DFT results

| crystal | space group | case | theory | result |
|---|---|---|---|---|
| NaCd4P3 | R-3m | temperature: 300 | PET-OMAD, anharmonic (SCPH), at 300 K (on a structure that the potential relaxed and DFT didn't) | SCPH atomic volume at 300 K using a machine learning interatomic potential 22.59 Å^3/atom |
| RbYBeS<sub>3</sub> | Cmcm, no. 63 | - | r2SCAN+rVV10 | total magnetic moment per atom 0.00 Bohr magnetons per atom |
| Li<sub>2</sub>BeAs | P4/nmm, no. 129 | - | r2SCAN | formation energy -0.25 eV per atom |
| ThHg<sub>2</sub> | P6/mmm, no. 191 | - | r2SCAN | formation energy -0.34 eV per atom |
| ScRhPd<sub>2</sub>H<sub>2</sub> | C2, no. 5 | - | r2SCAN | total magnetic moment per atom 0.00 Bohr magnetons per atom |
| CsY(TeO<sub>3</sub>)<sub>2</sub> | P2<sub>1</sub>/c, no. 14 | - | HSE06 | calculated band gap 4.68 eV |
| MgPdH | P4/mmm, no. 123 | - | r2SCAN | atomic volume 11.8 Å^3/atom |
| InSeBr | C2/m, no. 12 | - | r2SCAN+rVV10 | CBM effective mass 0.31 m_e |
| NbSbO<sub>4</sub> | Cc, no. 9 | - | r2SCAN+rVV10 | total magnetic moment per atom 0.00 Bohr magnetons per atom |
| CdCl2-type CdBr<sub>2</sub> | R-3m, no. 166 | - | r2SCAN+D4 | smallest separation ΔE<sub>min</sub> to the next band for near-edge hole states 0.00 eV; lowest hole effective mass in any crystal direction 1.01 m_e; effective hole mass m<sub>h</sub>* along the direction of largest mass 1.99 m_e; energy separation between the highest and second-highest valence bands at the VBM k-point 0.75 eV; average in-plane hole effective mass 1.99 m_e |
| Ba<sub>2</sub>Ni<sub>9</sub>B<sub>6</sub> | R-3c, no. 167 | - | r2SCAN | density 6.98 g cm⁻³; formation energy with respect to competing phases -5 meV atom⁻¹; E<sub>coh</sub> per atom 5.21 eV per atom; electronic DOS g(E<sub>F</sub>) 0.37 per eV per atom |
| Rb<sub>2</sub>NaAs | Cmcm, no. 63 | - | DD-r2SCANH with spin-orbit coupling | DD-r2SCANH minimum direct gap minus fundamental gap 0.05 eV |